DFT results

- In-Ga-Zn oxide (amorphous, 5:1:3 metal atomic ratio), Zn atom (bonded to 4 O at 1.98 to 2.07 Å), quenched sample no. 5, free of defects: HSE06 on r2SCAN geometries (remark: such values missed their lab check; a learned potential made the glass; the sign means little, as η is near 1) ⁶⁷Zn quadrupole coupling C_Q (eQV_zz/h) 18.1 MHz
- amorphous GaZnO_x (Ga/Zn = 1/5), Zn atom (neighbours O at 2.00, 2.08 and 2.19 Å; H at 1.69 Å; nearest metal Zn at 2.71 Å; 1.69 Å from the defect) at an O vacancy with one H 2.8 Å away (charge -1; as H on metal; the missing O was bonded to 1 Ga and 2 Zn; the metals nearest to the vacant site are Zn at 1.5 Å, Ga at 1.6 Å, Zn at 1.9 Å, Zn at 3.2 Å and Zn at 3.5 Å): r2SCAN (remark: such values missed their lab check; a learned potential made the glass; metals trap two of the electrons, and in HSE06 such forms are almost never as stable as charge +1) ⁶⁷Zn quadrupole coupling C_Q (eQV_zz/h) -17.9 MHz, ηQ 0.75
- amorphous GaZnO_x (Ga/Zn = 1/1), Zn atom (bonded to 4 O and 1 H; to 4 O without the defect; 1.46 Å from the defect) at an O vacancy holding one H (charge -1; as H on metal; the missing O was bonded to 1 Ga and 2 Zn; nearest metals Zn at 1.5 Å, Zn at 2.1 Å, Ga at 2.7 Å, Ga at 2.9 Å and Ga at 3.4 Å): HSE06 on r2SCAN geometries (remark: such values missed their lab check; a learned potential made the glass; metals trap two of the electrons) ⁶⁷Zn quadrupole coupling C_Q (eQV_zz/h) 39.0 MHz
- amorphous GaZnO_x (Ga/Zn = 1/2), Zn atom (bonded to 4 O at 1.88 to 2.40 Å), quenched sample no. 4, free of defects: HSE06 on r2SCAN geometries (remark: such values missed their lab check; a learned potential made the glass) ⁶⁷Zn quadrupole coupling C_Q (eQV_zz/h) 48.2 MHz